According to r2SCAN meta-GGA, tetragonal ThLuP₂ [P4/mmm] has an energy above the lowest-energy combination of other phases of 44 meV atom⁻¹ and a D(EF) of 0.32 per eV per atom.
At the r2SCAN meta-GGA level, ScS [P63/mmc] shows an energy above the lowest-energy combination of other phases of 60 meV atom⁻¹ and a D(EF) of 0.54 per eV per atom.
According to vdW-DF-cx, LiAuS [Cmme] has an energy above the lowest-energy combination of other phases of 23 meV atom⁻¹.
At the r2SCAN meta-GGA level, tetragonal BaLi₂GeO₄ [I4̄2m] shows an energy above the lowest-energy combination of other phases of 28 meV atom⁻¹.
At the r2SCAN meta-GGA level, Hg2GeS4 [I-42m] shows an energy above the lowest-energy combination of other phases of 11 meV atom⁻¹.
At the rev-vdW-DF2 level, NH4In2I3 [P3m1] shows an energy above the lowest-energy combination of other phases of 20 meV atom⁻¹.
At the r2SCAN meta-GGA level, trigonal Al₄LiB₃ [P3̄m1] shows an energy above the lowest-energy combination of other phases of 101 meV atom⁻¹ and a D(EF) of 0.27 per eV per atom.
At the r2SCAN meta-GGA level, PaO2 [Fm-3m] shows an energy above the lowest-energy combination of other phases of -100 meV atom⁻¹ and a D(EF) of 0.65 per eV per atom.